Calculated properties

crystal	space group	case	theory	remark	directional harmonic mean hole mass ⟨1/m$_{h}$*⟩⁻¹ [m₀]
Na$_{2}$HgO$_{2}$	No. 139	biaxially strained by +1.6% in the (001) plane	PBE	doubtful	1.952
Al$_{2}$B$_{3}$N$_{3}$P$_{2}$	No. 8	15 GPa	LAK	-	0.442